Calculated properties

ScAgInSn(001) (Pmmm, #47), terminated by ScSn over AgIn by r2SCAN => work function 3.6 eV
CoAs (Pnma), (011) surface, ending in As over Co by r2SCAN => work function 5.0 eV
Y10In3Sn3(0001) (P-62m, #189), terminated by Y3Sn3 over 2 Y by r2SCAN => work function 4.0 eV
Pt4B(01-12) (R-3m, #166), terminated by 2 Pt over Pt2B by r2SCAN => work function 5.5 eV